DFT results

- MnFe2Zn (P4/mmm): DFT (r2SCAN) magnetization M 2.22 μB/atom